Computed values

| Formula | Symmetry | Case | Theory | Remark | Maximum zone-center phonon frequency (no LO-TO splitting) [cm^-1] |
|---|---|---|---|---|---|
| ZrPdGe | #186 | - | PET-OMAD-S (machine-learned potential) | without LO-TO splitting | 235 |
| Mn<sub>2</sub>Fe<sub>3</sub>Co<sub>2</sub> | #8 | - | MEAM (force field) | doubtful: this method may have relaxed the cell to another structure than the given one; without LO-TO splitting | 286 |
| InAuS | #166 | - | PET-OMat-S (machine-learned potential) | without LO-TO splitting | 347 |
| SrMg3PbN4 | Cm, #8 | - | PBEsol | without LO-TO splitting | 645 |
| W<sub>8</sub>Pt | #139 | - | PBEsol | without LO-TO splitting | 204 |
| Mn<sub>4</sub>Co<sub>3</sub>Pd | #123 | - | LDA | doubtful: it relaxed to a cell whose proportions differ from the given one's by over 8%; without LO-TO splitting | 303 |
| NbSnSi6C4Ge4 | Amm2, no. 38 | - | PET-OMAD-S (machine-learned potential) | without LO-TO splitting | 780 |
| Ca<sub>2</sub>AuO<sub>2</sub>Cl | #166 | - | LDA | without LO-TO splitting | 627 |
| Be<sub>2</sub>Si<sub>2</sub>P<sub>3</sub>As | #5 | - | PBEsol | without LO-TO splitting | 600 |
| Ba2Pt3HgSn4 | P-4m2 | - | PET-OMat-S (machine-learned potential) | without LO-TO splitting | 158 |
| ScInGaAlSe<sub>6</sub> | #146 | - | PBEsol | without LO-TO splitting | 331 |
| nickeline (NiAs) | P63/mmc | +1.5% biaxial strain in the (0001) plane | PBEsol | without LO-TO splitting | 312 |
| Ba<sub>2</sub>NiO<sub>2</sub>F<sub>2</sub> | #139 | - | SevenNet-l3i5 (machine-learned potential) | without LO-TO splitting | 331 |
| Sr<sub>2</sub>BiTaO<sub>6</sub> | #38 | - | MACE-MPA-0+D3(BJ) (machine-learned potential) | doubtful: it relaxed to a cell whose proportions differ from the given one's by over 8%; without LO-TO splitting | 840 |
| B2 CoFe | Pm-3m | - | LDA | without LO-TO splitting | 250 |
| TaNi<sub>7</sub> | #225 | - | PBEsol | without LO-TO splitting | 285 |
| C6H10N2O4 | Ibam | at 3 GPa | r2SCAN+D3(BJ) | without LO-TO splitting | 3251 |
| HfTiSn<sub>4</sub>Al<sub>6</sub> | #121 | - | PBEsol | without LO-TO splitting | 302 |
| YSc<sub>2</sub>InC | #123 | - | HSE06 | without LO-TO splitting | 466 |
| V<sub>10</sub>Fe | #12 | - | MACE-MPA-0 (machine-learned potential) | without LO-TO splitting | 266 |
| Zn<sub>6</sub>SSe<sub>2</sub>Te<sub>3</sub> | #6 | - | PET-OMat-S (machine-learned potential) | without LO-TO splitting | 269 |
| C<sub>14</sub>H<sub>8</sub>N<sub>2</sub> | #4 | at 1.5 GPa | r2SCAN+D3(BJ) | doubtful: this method may have relaxed the cell to another structure than the given one; without LO-TO splitting | 3256 |
| SnZn<sub>5</sub>Te<sub>6</sub> | #156 | - | SevenNet-l3i5 (machine-learned potential) | without LO-TO splitting | 181 |
| Fe2Co3Pt4 | C2/m | - | SevenNet-0 (machine-learned potential) | without LO-TO splitting | 191 |
| Sc<sub>4</sub>PdAg<sub>2</sub>Ga | #166 | - | PBEsol | without LO-TO splitting | 222 |
| Cs<sub>2</sub>MoOBr<sub>5</sub> | #107 | - | CHGNet 0.3.0 (machine-learned potential) | without LO-TO splitting | 802 |
| SrSi<sub>4</sub>O<sub>9</sub> | #5 | - | PBEsol | without LO-TO splitting | 1014 |
| Sr<sub>4</sub>In<sub>2</sub>Zn<sub>6</sub>Sn<sub>3</sub>Ge<sub>5</sub> | #42 | - | PET-MAD-S 1.6 (machine-learned potential) | without LO-TO splitting | 219 |
| VNi<sub>5</sub> | #12 | - | MACE-MPA-0 (machine-learned potential) | without LO-TO splitting | 251 |
| Zr2Ge | P4/nmm | - | PET-MAD-S 1.6 (machine-learned potential) | without LO-TO splitting | 257 |
| Lu2ZrTaN4 | P2/m | - | SevenNet-0 (machine-learned potential) | without LO-TO splitting | 530 |
| TiMnAu6 | C2/m | - | PET-OMat-S (machine-learned potential) | without LO-TO splitting | 187 |